At the RPBE level, the (001) surface plane of Li7Nb12O24 (space group P-1) shows a DFT-RPBE adsorption energy E_ads of H of 0.189 eV. According to RPBE, the (010) surface plane of Mn5B6 (space group Cmmm) (slab: large) has a DFT-RPBE adsorption energy E_ads of H of -0.03 eV, a DFT-RPBE adsorption energy E_ads of Cl of -1.10 eV and a difference in energy of adsorption (H minus Cl) at the GGA-RPBE level of 1.08 eV.